ordered In0.5Al0.5P (100) surface in P-4m2, 10.0 Å slab by LDA => ionization energy 5.5 eV
PtPdTe4 in P21/c by SevenNet-l3i5 (machine-learned potential) (remark: without LO-TO splitting) => highest-frequency Γ mode without LO–TO splitting 156 cm⁻¹
NbWSe4 in C2/m by r²SCAN (remark: doubtful: it includes the strain energy of another functional's geometry) => enthalpy of formation -0.7 eV atom⁻¹
Bi2Te3 in R-3m, two-dimensional crystal, layer count 2 by LDA => electron affinity 4.7 eV [experiment: Bi2Te3 (R-3m): electron affinity = 5.2 eV]
Hf3W3C5 in Cm, neutral W-on-Hf antisite (site 2 of 2), 33-atom cell, from the pure elements by PBE (remark: doubtful: it includes the strain energy of another functional's geometry) => formation enthalpy 2.4 eV
TiMoN in Imma by PBEsol => volume 12 Å^3/atom
ZrAl3 in C2/m, Ti substituting for Zr, 1 in 8 by PBEsol => energy of substitution 0.5 eV
hexagonal ZnS, neutral interstitial Li (Li_{i}), 36-atom supercell by PBE => maximum change in position of a host atom 0.139 Å